First-principles data

PdTeSe in P3m1 (+1.5% biaxial strain in the (0001) plane) was studied in PBE+D2, where its theoretical band gap equals 0.00 eV.

Within LDA, ordered W0.25Mo0.75N in Imm2 (-3.6% uniaxial strain along [001], other dimensions held) is found to have a theoretical band gap of 0.00 eV.

Within LDA, Ta2Nb2ZrWN6 in P-6 (on the lattice of Ta2Nb2MoWN6) is found to have a theoretical band gap of 0.00 eV.

When BN (hexagonal, P63/mmc) at ambient pressure is measured, the band gap is 5.8 eV (298 K). Within HSE06@PBE, hexagonal boron nitride (at 2 GPa) is found to have a theoretical band gap of 4.58 eV.

Within r2SCAN, C14 Laves phase TiCr2 is found to have a theoretical band gap of 0.00 eV.

Li2TaNbO6 in R3 (+2.4% uniaxial strain along [0001]) was studied in HSE06@PBE, where its theoretical band gap equals 5.42 eV.

Within HSE06, ScTaCl8 in P2 is found to have a theoretical band gap of 3.16 eV.

When unstrained In0.5Ga0.5Sb (alloy, F-43m) is measured, the band gap is 0.43 eV. Within PBEsol, CuAu-ordered In0.5Ga0.5Sb in P-4m2 (+1.2% uniaxial strain along [100]) is found to have a theoretical band gap of 0.00 eV.

A 2D form of gallium(III) iodide (on the lattice of InI3) was studied in HSE06+D3(BJ), where its theoretical band gap equals 2.38 eV.

Within PBE, TaNbO5 in Pmc21 (-3% uniaxial strain along [100]) is found to have a theoretical band gap of 1.79 eV.

Sc2InAlN4 in Cm was studied in HSE06, where its theoretical band gap equals 2.48 eV.

Within HSE06, MgZr2O5 in Cmcm (at 5 GPa) is found to have a theoretical band gap of 6.13 eV.

isoferroplatinum (Pt3Fe) was studied in AM05 (remark: not the ground state), where its theoretical band gap equals 0.00 eV.

Within PW91, Co3NiAl4 in R3 is found to have a theoretical band gap of 0.00 eV.

Experimentally, SiC (P63mc) has a band gap of 2.86 eV (6H, 300 K). 6H-carborundum (started as P63mc (form 1)) was studied in GW (G₀W₀@PBE), where its theoretical band gap equals 2.87 eV.

Measurements on unstrained Ga0.5In0.5As (alloy, F-43m) find a band gap of 0.81 eV. GaInAs2 in P-4m2 (on the lattice of GaInP2) was studied in PBE0, where its theoretical band gap equals 2.12 eV.

Within PBE, TaNb2VC2 in Cm (+3.6% uniaxial strain along [100], other dimensions held) is found to have a theoretical band gap of 0.00 eV.

As measured, unstrained WS2 (2H, P63/mmc) has a band gap of 1.4 eV (bulk, indirect). 2H-tungsten disulphide in P63/mmc (-1.5% uniaxial strain along [11-20]) was studied in r2SCAN+D3(BJ), where its theoretical band gap equals 1.13 eV.

Experimentally, CdAl2S4 (I-4) has a band gap of 4.2 eV (tetragonal, approximate). Within PBE, cadmium aluminum sulfide in I-4 is found to have a theoretical band gap of 3.11 eV.

TiSnSe4 in P-3m1 (+1.5% biaxial strain in the (0001) plane) was studied in SCAN, where its theoretical band gap equals 0.00 eV.

When Cd4SiS6 (Cc) is measured, the band gap is 2.75 eV (monoclinic). Within HSE06, Cd4SiS6 in Cc is found to have a theoretical band gap of 2.69 eV.

Within HSE06@PBE, In4Al2P3As3 in Pmm2 (-1% biaxial strain in the (001) plane) is found to have a theoretical band gap of 1.40 eV.

normal spinel Mg2TiO4 in Fd-3m was studied in HSE06, where its theoretical band gap equals 6.34 eV.

In experiments on Sb2Se1.5Te1.5 (alloy) at ambient pressure, the optical gap is 0.09 eV (optical properties). ordered Sb2Se1.5Te1.5 in C2/m (at 1.5 GPa) was studied in rev-vdW-DF2, where its theoretical band gap equals 0.00 eV.

In2GaP3 in P3m1 was studied in HSE06, where its theoretical band gap equals 1.43 eV.

Sn3GeSi2N8 in Pm (+2% uniaxial strain along [001]) was studied in HSE06@PBE, where its theoretical band gap equals 2.16 eV.

When HfTiO4 (orthorhombic, Pbcn) is measured, the optical gap is 3.42 eV (film, annealed, indirect allowed transition, XPS Hf:Ti 0.38:0.62, optical absorption). Within HSE06, HfTiO4 in P4/nbm (-2.4% biaxial strain in the (001) plane) is found to have a theoretical band gap of 4.63 eV.

In2CoNiBi2 in R3m (+0.75% uniaxial strain along [0001]) was studied in PBE, where its theoretical band gap equals 0.00 eV.

Within HSE06@PBE, a 2D form of MgZnPI (+1% uniaxial strain in its plane, at right angles to a shortest lattice vector) is found to have a theoretical band gap of 1.78 eV.

Within HSE06, a 2D form of HfSnS4 is found to have a theoretical band gap of 1.21 eV.

Within PBEsol, ZrWAl6 in C2/m is found to have a theoretical band gap of 0.00 eV.

Within PBEsol, AuCuGa2O4 in P-6m2 (at 6 GPa) is found to have a theoretical band gap of 0.32 eV.